DFT results

We ran PET-OMat-S (machine-learned potential) on tetragonal ordered Sn₀.₅Ge₀.₅N (space group I4̄2d, no. 122) (pressure: 6 GPa) and found that its volume is 14 Å³ per atom.
When cubic manganese germanide Mn₃Ge (space group Pm3̄m, no. 221) (fixed Ni₃Ge cell) is calculated with MS2, the computed band gap is 0.0 eV. In the lab, unstrained Mn3Ge (phase not stated) shows a band gap of 0 eV (a metal, no gap).
We ran optB88-vdW on tetragonal rubidium platinum hydride Rb₂PtH₄ (space group I4/mmm, no. 139) and found that its bulk modulus is 17 GPa.
We ran rev-vdW-DF2 on rhombohedral lead magnesium iodide PbMgI₄ (space group R3̄m, no. 166) and found that its lowest optical phonon at the zone centre (negative if imaginary) is -129.5 cm⁻¹.